Ru₅PdGa₆ in Immm
functional: PET-OMat-S (machine-learned potential)
cell volume per atom: 14.0 Å³/atom

La₄Cu₄O₄SSe₃ in P4mm, neutral S self-interstitial (Sᵢ), 32-atom simulation cell
functional: HISS
computed largest energy gap near the Fermi level: 2.382 eV
computed E_gap (HOMO-LUMO): 2.382 eV

ordered Hf₂Sn₀.₅Ge₀.₅ in P4/mcc, (101) slab, slab thickness = 6.3 Å
functional: HSE06
computed energy band gap: 0.00 eV

IrRh2NiAl4 in R-3m, (10-10) surface, 6.0 Å film
functional: PBEsol
density of states N(E) averaged over approximately E_F ± 0.2 eV: 0.287 states/eV per atom